First-principles data

HfO₂:(Mg,W) in the polar Pca2₁ phase, on 3.12% and 3.12% of cation sites respectively, stress-free, one quasi-random Hf30MgWO64 cell | GGA-PBEsol (remark: not checked against measurements) | Hill-averaged bulk modulus 209 GPa | Hill-averaged shear modulus 108 GPa
amorphous indium-gallium oxide (1:5 In:Ga), O atom (bonded to 1 In and 2 Ga; 2.98 Å from the defect) at an O vacancy holding two H (charge 0; as two H on metals; the missing O was bonded to 1 In and 2 Ga; nearest metals Ga at 2.0 Å, In at 2.0 Å, Ga at 2.4 Å, Ga at 3.0 Å and Ga at 3.2 Å) | r²SCAN (remark: not checked against measurements; a learned potential made the glass; with the core hole its sign may differ) | O 1s binding energy shift in the initial-state approximation, relative to the O mean in the pristine film 0.34 eV | O 1s binding energy shift without final-state effects, relative to the same atom in the absence of the defect 0.00 eV
alpha-quartz GeO2 [P3121], Hf on Ge's site, charge +1, spin 1/2, about C1 symmetry, nucleus: Ge with 4 O at 1.71 to 1.85 Å, 1.85 Å from the atom with the most spin | HSE (remark: the isotropic part lacks core polarization) | ⁷³Ge isotropic HF parameter a 11.3 MHz | ⁷³Ge dipolar hyperfine constant T (A∥ = a_iso + 2T) 0.38 MHz
ordered Sc₀.₁₂₅Al₀.₈₇₅N [#8], Pt interstitial, an ordered alloy | r²SCAN (remark: this charge state isn't settled) | d_min(Pt–N), q = +4 2.03 Å | d_min(Pt–N), q = +1 1.90 Å | d_min(Pt–N), q = 0 2.00 Å | d_min(Pt–N), q = -2 2.15 Å
amorphous Ga-Zn oxide (Ga:Zn = 5:1), Ga atom (with a share of the trapped electrons; neighbours O at 1.87, 1.97 and 2.02 Å; nearest metal Ga at 2.54 Å; 1.38 Å from the defect) at an O vacancy holding one H (charge -1; as H on metal; the missing O was bonded to 2 Ga and 1 Zn; nearest metals Ga at 1.4 Å, Ga at 1.8 Å, Zn at 2.8 Å, Ga at 3.2 Å and Ga at 3.3 Å) | r2SCAN ΔSCF (remark: not checked against measurements; a learned potential made the glass; metals trap two of the electrons; without the cell's charged background, about 0.2 eV higher per unit of positive charge) | Ga 2p XPS binding energy shift vs. the mean over Ga atoms in the defect-free film -0.21 eV
fluorine interstitial close to the amorphous Al₂O₃/amorphous InGaZn₄O₇ interface, 5.3 Å into the amorphous Al2O3 from interface 1, bonded to 2 Al at charge +1, bonded to 1 Al at charge -1, Fermi level at the VBM of amorphous InGaZn4O7, against F2 molecules | HSE (remark: one site in one model; includes a wider rearrangement of the stack; not checked against measurements) | ΔEf, charge state +1 -1.60 eV | ΔEf, charge state 0 -0.61 eV
4H-SiC [P63mc], Sc on Si's site next to interstitial C, 4H polytype, charge -2, spin 1/2, on the quasi-cubic site of Si, about Cs symmetry, nucleus: C with 4 Si at 1.87 to 1.90 Å, 3.04 Å from the atom with the most spin, mean of 2 alike | HSE | carbon-13 contact hyperfine coupling 19.7 MHz | axial component b of the carbon-13 hyperfine tensor (A∥ = a + 2b) 1.11 MHz | spin density integrated over the atom's Voronoi cell 0.012 electrons | integrated s spin density inside the atomic PAW sphere 0.003 electrons | l = 1 component of the spin population in the atom's PAW sphere 0.005 electrons
ordered ZnSe₀.₂₅S₀.₇₅ [#215], As interstitial, an ordered alloy, with the pure elements as reservoirs | HSE (remark: a lower state may be missing; the guest may have taken a host atom's site; not checked against measurements) | defect formation energy at the valence band maximum (q = +3) 1.25 eV
hydrogen interstitial close to the amorphous Y₂O₃/amorphous SiO₂ interface, 2.0 Å into the amorphous SiO2 from interface 1, bonded to 1 O at charge +1, bonded to 1 Si at charge -1, Fermi level at the VBM of amorphous Y2O3, against H2 molecules | HSE (remark: one site in one model; not checked against measurements) | ΔEf, charge state +1 -3.06 eV
the aqueous cleavage of the Si-O bond of Si(OH)F2-OSi(OH)3 (a cluster model of SiO2) by water (helped by H3PO4), 3 further explicit waters, etchant at 1 mol/L, associative path | ωB97M-V/SMD//B3LYP-D4 (remark: this method missed its lab check) | Gibbs energy ΔG at 25 °C of the third intermediate (an adduct) referenced to infinitely separated reactants 38.1 kJ mol⁻¹
the reaction SiH2Cl2* → SiHCl2* + H* on Si-terminated IrSi(011) (axes b < a < c) precovered with 7.6 Si per nm², 1.57 nm² cell | optB88-vdW//rev-vdW-DF2 (remark: the same calculation in rev-vdW-DF2 missed its lab check on clean surfaces' barriers) | activation barrier relative to the adsorbed reactant 0.22 eV | ETS relative to the gas-phase reactant -0.28 eV | ΔΔE_TS (covered − clean, each vs. gas phase) 0.11 eV
a-In–Ga–Zn–O with cation ratio In:Ga:Zn = 4:1:1, O atom (neighbours Ga at 1.83 Å (which has 4 O), In at 2.05 Å (5 O), In at 2.14 Å (5 O); 2.46 Å from the defect) at an O vacancy holding one H (charge +1; as H on metal; the missing O was bonded to 2 In and 1 Ga; nearest metals Ga at 1.7 Å, In at 2.4 Å, In at 2.6 Å, In at 3.3 Å and In at 3.6 Å) | r²SCAN (remark: such values missed their lab check; a learned potential made the glass) | ¹⁷O quadrupole coupling constant (C_Q) 4.90 MHz | electric field gradient asymmetry parameter 0.30
ZrSSe (S-Zr-Se from the bottom) on PtSe₂ bilayer in AbC AbC stacking, sites lettered from the bottom, anions in capitals, strained to a common lattice | rev-vdW-DF2 with spin-orbit coupling (remark: not checked against measurements) | vacuum-aligned VBM (upper-side vacuum as zero, at 0.21 of the Γ-to-K path) -5.674 eV | fraction of the VBM state localized on layer 1 from the bottom 90 % | fraction of the VBM state localized on layer 2 from the bottom 10 % | M-point conduction-band minimum (CBM) measured from the upper-surface vacuum level -5.394 eV | proportion of the conduction-band-edge state localised in layer 1 from the bottom 2 % | proportion of the conduction-band-edge state localised in layer 2 from the bottom 98 %
reaction Ru(chd)(CO)3* → Ru(cyclo[CH2CHCHCHCHCH])(CO)3* + H* on Al-terminated RuAl(100) precovered with 6.2 CH3 per nm², 1.61 nm² cell, chd: 1,3-cyclohexadiene | rev-vdW-DF2 (remark: this method missed its lab check on clean surfaces' barriers; the barrier may be too high, as the path starts above the reactants' lowest state) | activation barrier relative to the adsorbed reactant 2.32 eV | ETS relative to the gas-phase reactant 1.64 eV
bare anatase TiO₂(001), etch step *TiF2 + HF(g) → *TiF2-F + H (on 1 F) (HF splitting its H-F bond; once the site has reacted with 2 HF), 1.28 nm² cell | r2SCAN+rVV10 (remark: the saddle may be that of another motion; the surface is metastable, as it has a lower form) | net Bader charge on the reacting O atom at the saddle point -1.14 e | net Bader charge on the reacting Ti atom at the saddle point 2.37 e | net Bader charge on the reacting F atom at the saddle point -0.78 e | net Bader charge on the reacting H atom at the saddle point 0.74 e
water attack on cluster-modeled SnO (Sn(OH)-OSnOH) with Sn-O bond rupture in aqueous solution, 3 further explicit waters, in pure water, hydrolysis | r2SCAN-D4/SMD//B3LYP-D4 (remark: this method missed its lab check; includes the metal's uptake of water; the metal may hold too few waters; forms with a further bridge, which can be much lower, were left out) | relative Gibbs energy of the pre-reactive complex (25 °C, separated reactants as zero) -88.1 kJ mol⁻¹ | ΔGPC relative to isolated reactants (T = 25 °C) -74.8 kJ mol⁻¹
Mg→Rh substitution (Mg in place of Rh) at the Σ3 (111)[1-10] symmetric tilt GB in CsCl-structure RhAl, one solute atom per 0.61 nm² | RPBE (remark: not checked against measurements; the fracture surfaces are metastable) | change in ideal work of separation per segregant atom, Rice-Wang thermodynamic model, segregant at its most favourable site on either fracture surface (negative if embrittling) -1.33 eV
clean Pt(111) single-crystal surface, ordered monolayer of the alkyne C8H6 (R-C≡CH → RCC* + ½ H2, R = phenyl) | r2SCAN+rVV10 on rev-vdW-DF2 geometries (remark: this kind of calculation missed its lab check; at one density or more, includes a rearrangement of the surface) | optimal packing density among 3.75, 4.28 and 5 (lowest energy per molecule) 3.75 molecules/nm²
monoclinic (P21/c) ZrO₂ with Y on 3.12% of cation sites and Cl on 1.56% of anion sites, stress-free, one quasi-random Zr31YO63Cl cell | LDA | mean static dielectric constant at fixed strain 19.8 | minimum principal value of the static relative permittivity tensor at fixed strain 16.3 | intermediate principal clamped static permittivity ε^S 20.4 | highest principal static k value at fixed strain 22.6
TiN(111) capped by a complete NH layer occupying the next N layer's sites, reaction N-H* + AlMe2(OiPr) → N-AlMe(OiPr)* + CH4 (first ligand exchange), 0.93 nm² cell | rev-vdW-DF2//r2SCAN+rVV10 (remark: not checked against measurements) | pre-reaction adsorption energy, negative when bound -1.16 eV | E(separated products) − E(separated reactants) -2.05 eV | E_rxn with the gaseous product still adsorbed, relative to the separated reactants -2.25 eV | desorption energy of the gaseous product 0.20 eV
CoSi₂(111) (Si/Co/Si trilayer termination) + 16.4 N/nm² (adsorbed on the bare surface), 1.10 nm² cell | rev-vdW-DF2//r2SCAN+rVV10 (remark: a rebuilt layer, which a real surface needn't reach; r2SCAN+rVV10's magnetism here may be an artefact) | work function 4.80 eV | modification-induced work function change, ΔΦ -0.50 eV
pristine (0001) facet of β-phase Si₃N₄, C atom (in CH3; bonded to 3 H, and to Si of the surface; one of 2 alike) of reacted AlMe2(OiPr) (split into Al (on N), 2 × CH3 (on Si) and C3H7O (on Si)), coverage 0.67 per nm² | HSE06 ΔSCF on r2SCAN+rVV10 geometries (remark: not checked against measurements; the surface is metastable, as it has a lower form; other products may be lower) | C 1s core-level shift with respect to C bound to 3 H and Al in gaseous dimethylaluminum isopropoxide -0.11 eV
shorted capacitor of polar (Pca21) Hf0.5Zr0.5O2 (001) on Ti-ended TiN(111) and under Mo(110), 8 cation planes thick, ordered alloy, rock-salt TiN and bcc Mo strained to fit the film, abrupt single-domain model, polarization counted from cubic fluorite, polarized away from the top interface | LDA on r2SCAN+rVV10 geometries (remark: not checked against measurements; the film became distorted at an interface) | out-of-plane internal field E_int in the film (positive if parallel to the polarization) -5.3 MV/cm
Pd_Ta in a-Ni₅₀Ta₅₀, mean over sites | r²SCAN (remark: not checked against measurements; a learned potential made the glass; only 2 sites gave a value) | E_sub with μ_Pd and μ_Ta set to the bulk elements -0.46 eV